Task: estimate the HSE06 result for CaAu(BF4)F6 (space group R-3).
Answer: calculated E_g (direct) 4.26 eV

Q: What does r²SCAN+rVV10 give for orthorhombic C2F5N2Sb (space group Cmcm)?
A: The elastic shear modulus is 7 GPa and the Young modulus is 18 GPa.

Q: What does HSEsol give for tetragonal Ba2O2TeZn (space group P4/mmm)?
A: The calculated E_g (direct) is 0.82 eV, the calculated band gap with SOC is 0.52 eV, the density is 6.48 g/cm3 and the formation energy with respect to competing phases is 72 meV/atom.

Q: What does r2SCAN give for trigonal Mo7N18Na5Si4 (space group P3m1)?
A: The density is 5.24 g/cm3, the formation energy with respect to competing phases is 27 meV/atom, the E_coh is 5.15 eV per atom and the electronic density of states at the Fermi level N(E_F) is 0.26 per eV per atom.

Q: What does r²SCAN+rVV10 give for a (001)-oriented surface of orthorhombic AsTe5 (space group Cmmm)?
A: The surface formation energy is 0.32 J m-2.

Q: What does HSE06 give for Mg6RhSn10SbO30 (space group Cm)?
A: The formation energy is -1.86 eV per atom.

Q: What does the study of doping limits (r²SCAN+rVV10, against HSE06's band edges) give for monoclinic ordered Hg0.5Cd0.5As2 (space group Pc)?
A: The p-type dopability limit above the valence band edge is -0.13 eV.

Q: What does HSE06 give for cubic Ho3O16Pa3Th2 (space group Im-3m)?
A: The atomic volume is 13.2 Å^3/atom.

Q: What does r²SCAN+U+rVV10 give for tetragonal Cu2O5TlV (space group P4mm)?
A: The compression modulus is 53 GPa.

Q: What does HSE06 give for trigonal Mg2N2Sr (space group P-3m1)?
A: The calculated E_g (direct) is 2.91 eV and the calculated band gap with SOC is 2.90 eV.

Task: estimate the r2SCAN result for orthorhombic HfO6Zr2 (space group Pca21).
Answer: atomic volume 11.3 Å^3/atom

Task: estimate the r²SCAN+rVV10 result for triclinic Br6SnV2 (space group P-1).
Answer: weighted surface energy γ̄ (Wulff shape) 0.22 J m-2, largest {hkl} Wulff area fraction 42 %, degree of flatness of the equilibrium particle shape 1.73, elongation of the Wulff shape 1.82 and E_f of a 5 nm nanoparticle -0.990 eV per atom

Q: What does r2SCAN give for tetragonal GeLaRu (space group I4/mmm)?
A: The density is 7.72 g/cm3, the formation energy with respect to competing phases is -33 meV/atom, the E_coh is 5.46 eV per atom and the electronic density of states at the Fermi level N(E_F) is 0.30 per eV per atom.

Q: What does r2SCAN give for Cs9Pd5C5 (space group R-3)?
A: The elastic shear modulus is 9 GPa and the Young modulus is 24 GPa.

Q: What does r2SCAN give for monoclinic Ir4Mn (space group P21/c)?
A: The density is 19.47 g/cm3, the formation energy with respect to competing phases is 32 meV/atom, the E_coh is 6.52 eV per atom and the electronic density of states at the Fermi level N(E_F) is 0.85 per eV per atom.

Task: estimate the r²SCAN+rVV10 result for triclinic Cr2Hf2O16ReV (space group P-1).
Answer: magnetic moment per atom 0.00 μ_B/atom

Task: estimate the r²SCAN+rVV10 result for KPdAs2 (space group P2/m).
Answer: magnetic moment per atom 0.00 μ_B/atom

Task: estimate the r²SCAN+rVV10 result for the (10-1) surface of Pd7PtIn2Al2 (space group Pm).
Answer: surface formation energy 1.74 J m-2

Task: estimate the r2SCAN result for CoSnTe (space group Pbca).
Answer: density 8.33 g/cm3, formation energy with respect to competing phases 112 meV/atom and E_coh 3.50 eV per atom

Task: estimate the r2SCAN result for a (0001)-oriented surface of rhombohedral Al2N7Ti8 (space group R-3m).
Answer: E_vac − E_F 4.05 eV

Task: estimate the r²SCAN+rVV10 result for trigonal AlHoO6Te (space group P312).
Answer: compression modulus 175 GPa

Task: estimate the r2SCAN result for a (100)-oriented surface of monoclinic As42MoOsRe16 (space group Cm) (remark: on the second side of (100), next to Mo).
Answer: r²SCAN barrier height ΔE‡ for dissociating adsorbed H2 0.13 eV, transition-state energy E_TS for dissociative adsorption of H2 (r²SCAN) -0.45 eV and H2 dissociated-state energy with the fragments next to each other (r2SCAN meta-GGA) -0.48 eV

Q: What does r2SCAN give for a neutral vacancy on the O sublattice in cubic AlCoO6Sr2 (space group Fm-3m) (μ_O at the O-rich limit)?
A: The formation energy E_f is 0.29 eV.

Q: What does r2SCAN give for a (100)-oriented surface of cubic BaHfO6SnSr (space group F-43m)?
A: The surface formation energy is 1.24 J m-2.